crystal & case & method & remark & result \\
\hline
clean (110) surface of molybdenum & C atom (in CH2; bonded to 2 H, and to 3 Mo of the surface) of the adsorbed product of the step Me* → CH2* + H* (earlier: Me is adsorbed alone), adsorption density 0.89 nm⁻² & r2SCAN+rVV10 & the product may have lower forms & smallest bond length d(C–H) 1.10 Å; d_max(C–H) 1.15 Å; minimum C–Mo bond distance to the substrate 2.17 Å; longest C–Mo(surf) bond length 2.35 Å; vertical position with respect to the top non-H surface atom prior to adsorption 1.5 Å \\
β-Si3N4(0001) with 6.0 NH2 and 6.0 NH per nm² & C atom (in C4H10AlO; bonded to 3 H and Al) of the adsorbed product of the step N-H* + AlMe2(OiPr) → N-AlMe(OiPr)* + CH4, coverage 0.67 per nm² & r2SCAN+rVV10 & the product may have lower forms & smallest bond length d(C–H) 1.09 Å; d_max(C–H) 1.10 Å; d(C–Al) 2.00 Å; vertical position with respect to the top non-H surface atom prior to adsorption 1.9 Å \\
clean (0001) surface of ruthenium & C atom (in C2H6Si; bonded to 3 H and Si, and to Ru of the surface) of the adsorbed product of the step SiMe3* → SiMe2* + Me* (earlier: SiMe3(NMe2) dissociates at its bond to NMe2), adsorption density 0.99 nm⁻² & r2SCAN+rVV10 & the product may have lower forms & smallest bond length d(C–H) 1.09 Å; d_max(C–H) 1.12 Å; d(C–Si) 1.93 Å; bond length between adsorbate C and surface Ru 2.56 Å; vertical position with respect to the top non-H surface atom prior to adsorption 2.6 Å \\
amorphous SiO2 surface at a coverage of 4.1 Si-CH3 groups per nm² & C atom (in a molecule with no bond to the surface; bonded to 2 H, C and Si) of intact adsorbed (3-aminopropyl)triethoxysilane, adsorption density 0.69 nm⁻² & r2SCAN+rVV10 & one small patch, and a learned potential made the glass & smallest bond length d(C–H) 1.09 Å; d_max(C–H) 1.10 Å; r(C-C) 1.54 Å; d(C–Si) 1.85 Å; vertical position with respect to the top non-H surface atom prior to adsorption -0.7 Å \\
clean (100) surface of TiN & C atom (in C2H6N; bonded to 3 H and N; one of 2 alike) of the adsorbed product of the step SiMe2(NMe2)2 → SiMe2(NMe2)* + NMe2*, adsorption density 0.86 nm⁻² & r2SCAN+rVV10 & the product may have lower forms & smallest bond length d(C–H) 1.10 Å; d_max(C–H) 1.11 Å; d(C–N) 1.44 Å; vertical position with respect to the top non-H surface atom prior to adsorption 2.9 Å \\
hydroxylated α-Al2O3(0001) termination with 15.3 μ-OH/nm² & C atom (bonded to 3 H and Al) of intact adsorbed AlMeCl2, adsorption density 0.73 nm⁻² & r2SCAN+rVV10 & - & smallest bond length d(C–H) 1.09 Å; d_max(C–H) 1.10 Å; d(C–Al) 1.95 Å; vertical position with respect to the top non-H surface atom prior to adsorption 2.8 Å \\
bare m-HfO2(-111) surface & C atom (bonded to 3 H and N; C-N 1.46 Å) of intact adsorbed Hf(NMe2)4, adsorption density 0.76 nm⁻² & r2SCAN+rVV10 & - & smallest bond length d(C–H) 1.10 Å; d_max(C–H) 1.11 Å; vertical position with respect to the top non-H surface atom prior to adsorption 1.2 Å \\
AlN(10-10) with coadsorbed OH and H, one on each first-layer Al and N atom, respectively & C atom (in C6H18HfN3; bonded to 3 H and N; one of 6 alike) of the adsorbed product of the step O-H* + Hf(NMe2)4 → O-Hf(NMe2)3* + HNMe2, adsorption density 1.08 nm⁻² & r2SCAN+rVV10 & the surface is metastable, as it has a lower form; the product may have lower forms & smallest bond length d(C–H) 1.09 Å; d_max(C–H) 1.10 Å; d(C–N) 1.45 Å; vertical position with respect to the top non-H surface atom prior to adsorption 2.6 Å \\
clean (110) surface of tungsten & C atom (in C8H24N4Ta; bonded to 3 H and N, and to W of the surface) of reacted Ta(NMe2)5 (split into C8H24N4Ta (on W) and C2H6N (on W)), adsorption density 0.88 nm⁻² & r2SCAN+rVV10 & other products may be lower & smallest bond length d(C–H) 1.10 Å; d_max(C–H) 1.13 Å; d(C–N) 1.46 Å; bond length between adsorbate C and surface W 2.63 Å; vertical position with respect to the top non-H surface atom prior to adsorption 2.5 Å \\
clean (110) surface of RuAl & C atom (in C2H5; bonded to 2 H and C, and to 2 Ru of the surface) of reacted ZnEt2 (split into C2H5Zn (on Ru) and C2H5 (on Ru)), adsorption density 1.00 nm⁻² & r2SCAN+rVV10 & other products may be lower & smallest bond length d(C–H) 1.10 Å; d_max(C–H) 1.16 Å; r(C-C) 1.50 Å; minimum C–Ru bond distance to the substrate 2.21 Å; longest C–Ru(surf) bond length 2.30 Å; vertical position with respect to the top non-H surface atom prior to adsorption 1.8 Å \\
2×1-reconstructed Si(100) slab with both atoms of every dimer singly H-terminated & C atom (in C4H9O; bonded to 2 H and 2 C; one of 2 alike) of reacted butanal (turned into C4H9O (with H from the slab, on Si)), adsorption density 0.85 nm⁻² & r2SCAN+rVV10 & other products may be lower & smallest bond length d(C–H) 1.09 Å; d_max(C–H) 1.10 Å; r(C-C) 1.52 Å; vertical position with respect to the top non-H surface atom prior to adsorption 2.7 Å \\